* zircon-type ScAsO4: r2SCAN meta-GGA electronic part of the relative permittivity at the r²SCAN level 3.84
* Pb3Ca2O8 (space group #166): r2SCAN meta-GGA electronic part of the relative permittivity at the r²SCAN level 4.22
* Al3CuP2Se2 (space group #115): r2SCAN meta-GGA electronic part of the relative permittivity at the r²SCAN level 7.15
* Sc2O3 (space group #167): r2SCAN meta-GGA electronic part of the relative permittivity at the r²SCAN level 4.39 [measured: Sc2O3 (Ia-3): electronic permittivity 4 (from n squared)]
* Hf7Sr2O16 (space group #148): r2SCAN meta-GGA electronic part of the relative permittivity at the r²SCAN level 4.23
* Cu2GaAlS4 (space group I-4): r2SCAN meta-GGA electronic part of the relative permittivity at the r²SCAN level 6.65
* rock-salt ZnO (space group Fm-3m): r2SCAN meta-GGA electronic part of the relative permittivity at the r²SCAN level 4.73 [measured: ZnO (P63mc): electronic permittivity 3.72]
* CaI2·2H2O (space group C2/m): r2SCAN meta-GGA electronic part of the relative permittivity at the r²SCAN level 2.96
* GaLa3O6 (space group #36): r2SCAN meta-GGA electronic part of the relative permittivity at the r²SCAN level 4.02
* NbTaO4 (space group #12): r2SCAN meta-GGA electronic part of the relative permittivity at the r²SCAN level 8.36
* Ca6N3ClF2 (space group #164): r2SCAN meta-GGA electronic part of the relative permittivity at the r²SCAN level 4.12
* Ca2BaO3 (space group #164): r2SCAN meta-GGA electronic part of the relative permittivity at the r²SCAN level 3.77
* ScO2 (space group C2/m): r2SCAN meta-GGA electronic part of the relative permittivity at the r²SCAN level 4.47